Compound, Symmetry, System, Method, Result
La1 Li1 Np1 O5, "C2/c, no. 15", -, r²SCAN+U, average QTAIM charge of Li 0.90 e; average QTAIM charge of La 2.21 e; average QTAIM charge of Np 2.81 e; average QTAIM charge of O -1.18 e
Cu1 Li5 O8 P2, "Pm, no. 6", -, r²SCAN shifted to the HSE06 gap, long-wavelength refractive index 1.61; high-frequency relative permittivity 2.61; refractive index n (λ = 589 nm) 1.63; long-wavelength Δn 0.006; birefringence Δn at 589 nm 0.007; Vd 66
Mo1 S4 V1, "P-6m2, no. 187", -, r²SCAN+rVV10, shear modulus of elasticity 33.9 GPa; Young's modulus E 83.9 GPa; negative ratio of transverse to axial strain 0.24; mass per unit volume 4.26 g cm⁻³; inverse volume compressibility 38.0 GPa; universal anisotropy index A^U 5.9
Fe8 Mg1 Sc3, "R3m, no. 160", -, r2SCAN meta-GGA, total magnetic moment per atom 1.3 μB per atom
Y8IrAu2, C2/m, -, r2SCAN meta-GGA, Fermi-level density of states 0.54 per eV per atom
Cu1 Mn1 Pt1 Rh1, "Pmmm, no. 47", -, r2SCAN meta-GGA, Fermi-level density of states g(EF) in the presence of SOC 0.69 per eV per atom; cohesive energy Ec including the spin-orbit interaction 4.71 eV per atom
Na2GaAlO4, I-4, -, r²SCAN shifted to the HSE06 gap, "E_onset (direct absorption, α = 1/μm) 5.45 eV; calculated absorption threshold measured from the band-gap energy 0.17 eV; E_onset (direct absorption, α = 10/μm) 5.96 eV; direct-transition absorption coefficient α(589 nm) 0.00 per μm; photovoltaic efficiency limit of a 0.5 μm film from direct optical transitions 0.0 %"
ordered Mg0.7Zn0.3, "C2/m, no. 12", -, r2SCAN meta-GGA, absorptive part of the interband relative permittivity at 3 eV 4.6; absorptive part of the interband relative permittivity at 5 eV 0.91
Ge4 La1 Rh2 Y1, "Immm, no. 71", -, r2SCAN meta-GGA, real part ε1 of the complex permittivity for 633 nm light 5.2; imaginary part of the dielectric function at 633 nm 14
Nb2 Ni1 O10 Te2, "P-1, no. 2", -, r²SCAN+U, elastic constant C45 -2.3 GPa; elastic constant C46 -4.5 GPa; elastic constant C56 1.4 GPa
CaV2Al20, Fd-3m, -, r2SCAN meta-GGA, real part ε1 of the complex permittivity for 633 nm light -9.5; imaginary part of the dielectric function at 633 nm 32
As3 N1 Sn2 Zn2, "C2, no. 5", -, HSE06 hybrid DFT, calculated minimum vertical gap between the valence and conduction bands 0.28 eV; calculated SOC-corrected band gap 0.25 eV; calculated Eg^dir (with SOC) 0.27 eV
Ag2(NH3)4SO4, P-421c, -, r²SCAN+rVV10, energy separation ΔE to the next valence band 0.00 eV
Zn2CoCl6, C2/c, -, r²SCAN+U+rVV10, Co quadrupolar coupling constant CQ (absolute value) 36.2 MHz; position of the highest-frequency peak in the cobalt NQR spectrum 7.69 MHz
In1 La2 Y2, "R-3m, no. 166", -, r2SCAN meta-GGA, C_abs/V of a small sphere in water (400–700 nm) 17 μm²/μm³; C_abs/V of a small sphere in water (700–1350 nm) 4.4 μm²/μm³
CsPuH2Br8, P-1, -, r²SCAN+rVV10, energy offset ΔE to the next same-spin valence band 0.00 eV
Cu1 Ga2 Nb1, "P4/mmm, no. 123", -, r2SCAN meta-GGA, absorptive part of the interband relative permittivity at 3 eV 17; absorptive part of the interband relative permittivity at 5 eV 14
Co5 U1, "R-3m, no. 166", -, r2SCAN meta-GGA, "6d orbital population per U atom (occupied states) 3.5; uranium 6d band centre (filled states only, Fermi level at zero) -3.36 eV; 5f orbital population per U atom (occupied states) 2.9; uranium 5f band centre (filled states only, Fermi level at zero) -1.22 eV; 3d orbital population per Co atom (occupied states) 7.7; cobalt 3d band centre (filled states only, Fermi level at zero) -2.63 eV"
Li2Ca, Fd-3m, -, r2SCAN meta-GGA, bare conduction-electron plasma energy Ep 5.63 eV; lowest plasmon energy 5.26 eV; plasmonic quality factor −ε1/ε2 at 633 nm 5.1; solar absorptance of an opaque sample 11 %; visible light transmittance of a 10 nm film 73 %; ⟨ε2^inter⟩ (800–2500 nm) 5.4
Eu1 Np1 P2, "R-3m, no. 166", 237Np Mössbauer effect, r2SCAN meta-GGA, chemical isomer shift of neptunium with respect to NpAl2 5 mm/s
Al1 Mg1 Zn2, "P4/mmm, no. 123", -, r2SCAN meta-GGA, plasma frequency ωp 9.32 eV; RMS Fermi velocity 13.6 ×10⁵ m/s; interconnect figure of merit ρλ 7.92 ×10⁻¹⁶ Ω m²; lowest Drude plasma frequency 9.07 eV; maximum plasma frequency 9.79 eV; ρλ along the most favorable axis 7.27 ×10⁻¹⁶ Ω m²
TaCu, Pmmn, -, r2SCAN meta-GGA, average QTAIM charge of Ta 0.50 e; average QTAIM charge of Cu -0.50 e
Co1 Fe2 Pt8, "C2/m, no. 12", -, r2SCAN meta-GGA, minimum Fe–Pt interatomic distance 2.64 Å; minimum Co–Pt interatomic distance 2.69 Å
Cr3 Ge1 N1, "P-4m2, no. 115", -, r2SCAN meta-GGA, plasma frequency ωp 2.28 eV; RMS Fermi velocity 1.92 ×10⁵ m/s; interconnect figure of merit ρλ 20.5 ×10⁻¹⁶ Ω m²; lowest Drude plasma frequency 1.65 eV; maximum plasma frequency 2.53 eV; ρλ along the most favorable axis 17.8 ×10⁻¹⁶ Ω m²